Calculated properties

Within rev-vdW-DF2, the Ni_2 cluster on a 1T-HfS2 monolayer (lowest-energy isomer identified, without surface reaction) (remark: the same calculation in r2SCAN+rVV10 missed its lab check; the program warned about an electronic state) is found to have a per-atom atomization energy of the supported cluster, to free atoms and the bare surface of 4.04 eV.
aluminum cluster (n = 4) on a monolayer MoS2 support (lowest-energy isomer identified, without surface reaction) was studied in HSE06+D3(BJ)//r2SCAN+rVV10 (remark: the same calculation in r2SCAN+rVV10 missed its lab check), where its per-atom atomization energy of the supported cluster, to free atoms and the bare surface equals 2.22 eV and its energy cost of dividing into two surface-bound clusters with 2 and 2 atoms equals 1.81 eV.
tin cluster (n = 3) on a monolayer WSe2 support (lowest-energy isomer identified, without surface reaction) was studied in rev-vdW-DF2 (remark: the same calculation in r2SCAN+rVV10 missed its lab check; the program warned about an electronic state), where its per-atom atomization energy of the supported cluster, to free atoms and the bare surface equals 2.19 eV.
Within PBEsol, Pt_5 cluster on bare TaN(100) with a distorted cubic structure of the substrate (lowest-energy isomer identified, without surface reaction) (remark: the same calculation in r2SCAN+rVV10 missed its lab check; the program warned about an electronic state; a soft, vacancy-free slab, unlike the real crystal) is found to have a per-atom atomization energy of the supported cluster, to free atoms and the bare surface of 5.86 eV.
Pt_3 on clean Ge(100)-p(2×2) with buckled dimers (most stable structure found, including reactions with the surface) was studied in PBEsol (remark: the same calculation in r2SCAN+rVV10 missed its lab check; an atom lies within the surface; it reacts with the surface, and a lower structure may well be missing; the program warned about an electronic state), where its per-atom atomization energy of the supported cluster, to free atoms and the bare surface equals 6.36 eV.
a 2-atom Pt cluster on bare monoclinic HfO2(-111) (lowest form found, unreacted with the surface) was studied in rev-vdW-DF2 (remark: the same calculation in r2SCAN+rVV10 missed its lab check; a lower structure may have been missed; the program warned about an electronic state), where its per-atom atomization energy of the supported cluster, to free atoms and the bare surface equals 3.61 eV.
Within HSE06+D3(BJ)//r2SCAN+rVV10, a 4-atom Au cluster on bare Si(100), with buckled dimers (p(2×2)) (lowest form found, unreacted with the surface) (remark: the same calculation in r2SCAN+rVV10 missed its lab check; rests on an intact structure that is metastable against reacting with the surface; the program warned about an electronic state) is found to have a per-atom atomization energy of the supported cluster, to free atoms and the bare surface of 3.38 eV and an energy cost of dividing into two surface-bound clusters with 2 and 2 atoms of -0.29 eV.
Within RPBE, a supported Sn_4 cluster on bare TiN(111), Ti-terminated (lowest-energy isomer identified, without surface reaction) (remark: the same calculation in r2SCAN+rVV10 missed its lab check; the slab's magnetism may be an artefact) is found to have a per-atom atomization energy of the supported cluster, to free atoms and the bare surface of 3.97 eV and an energy cost of dividing into two surface-bound clusters with 2 and 2 atoms of 0.02 eV.
Within rev-vdW-DF2, a 6-atom Pt cluster on bare GaN(10-10) (lowest form found, unreacted with the surface) (remark: the same calculation in r2SCAN+rVV10 missed its lab check; a larger cell may hold a lower, longer shape; the program warned about an electronic state) is found to have a per-atom atomization energy of the supported cluster, to free atoms and the bare surface of 4.89 eV.
Within PBEsol, a cluster of 5 Pt atoms on the bare (0001) surface of α-Al2O3 (lowest-energy isomer identified, without surface reaction) (remark: the same calculation in r2SCAN+rVV10 missed its lab check; the program warned about an electronic state) is found to have a per-atom atomization energy of the supported cluster, to free atoms and the bare surface of 4.43 eV.
Within PBEsol, a cluster of 4 Sn atoms on the clean β-Mo2N(001) surface (lowest-energy isomer identified, without surface reaction) (remark: the same calculation in r2SCAN+rVV10 missed its lab check; the program warned about an electronic state) is found to have a per-atom atomization energy of the supported cluster, to free atoms and the bare surface of 4.48 eV.